crystal	symmetry	system	functional	maximum change in position of a host atom [angstrom]
HfZr12Zn3	No. 123	neutral carbon interstitial, 32-atom cell	r²SCAN	0.113
Hf8CN7	No. 10	neutral nitrogen self-interstitial, 32-atom cell	r²SCAN	0.254
K2AgCoH6	No. 164	neutral cobalt self-interstitial, 30-atom cell	PBEsol	0.861
CaPt3B	P-6m2	neutral H interstitial, 30-atom cell	r²SCAN	0.075
CaPd2In7	No. 139	neutral missing indium atom (5-fold site), 30-atom cell	r²SCAN	0.198
SrZrTeO6	No. 149	neutral lithium interstitial, 27-atom cell	r²SCAN	0.105
Pt5Se9Te	P3m1	neutral Te interstitial, 45-atom cell	r²SCAN+D3(BJ)	0.895
K2MgCoH6	P-3	neutral H interstitial, 30-atom cell	r²SCAN	0.788
Ba6AgN	R-3	neutral H interstitial, 32-atom cell	r²SCAN	0.208
Sn3Si5C3Ge5	No. 6	neutral missing silicon atom (site 2 of 5), 32-atom cell	r²SCAN	0.398
KLiCu2Cl4	I222	neutral Li-on-Cu antisite, 32-atom cell	HSE06	0.113
Ca2Ag5Zn2	No. 123	neutral missing silver atom (next to 2 Zn), 36-atom cell	r²SCAN	0.379
Ba2In7Al	P-4m2	neutral H interstitial, 40-atom cell	r²SCAN	0.385
ZnSn2	Fm-3m	neutral H interstitial, 24-atom cell	r²SCAN	0.219
WRuNi2	No. 123	neutral hydrogen interstitial, 32-atom cell	r²SCAN	0.027
La6AsP2Se3	No. 12	neutral arsenic self-interstitial, 36-atom cell	r²SCAN	2.267
copper germanium telluride	No. 9	neutral hydrogen interstitial, 36-atom cell	r²SCAN	0.626
Ga3BAs4	No. 1	neutral missing arsenic atom (site 1 of 4), 32-atom cell	r²SCAN	0.756
Hg2Zn2OF6	Fd-3m	neutral Ar interstitial, 44-atom cell	r²SCAN	0.661
hafnium germanate	No. 141	neutral missing oxygen atom, 36-atom cell	HSE06	0.398
ζ-vanadium pentoxide	-	neutral hydrogen interstitial, 42-atom cell	r²SCAN	0.166
Mo4SSe2Te5	No. 156	neutral fluorine interstitial, 36-atom cell	r²SCAN+rVV10	1.208
Zr3Ti3NiSb2	No. 157	neutral missing titanium atom, 27-atom cell	r²SCAN	0.217
ordered WS0.25Te1.75	No. 8	neutral sulfur self-interstitial, 24-atom cell	r²SCAN+rVV10	1.656
BaSrBiSbO6	No. 146	neutral antimony self-interstitial, 30-atom cell	r²SCAN	1.779
Ca2Cu4ZnGe3	No. 115	neutral carbon interstitial, 30-atom cell	r²SCAN	0.390
Pd7SnSb2	No. 139	neutral palladium self-interstitial, 30-atom cell	r²SCAN	0.168
TiPtS4	P-3m1	neutral Pt interstitial, 24-atom cell	rev-vdW-DF2	0.182
Sn2Ge2Si3	No. 8	neutral missing tin atom (next to 3 Si and 1 Sn), 42-atom cell	r²SCAN	2.549
Ca2RuRh3Si4	No. 115	neutral rhodium self-interstitial, 30-atom cell	r²SCAN	0.429
BaRhAl6	No. 123	neutral rhodium self-interstitial, 32-atom cell	r²SCAN	0.077
YLuS3	Cmcm	neutral He interstitial, 30-atom cell	r²SCAN	0.136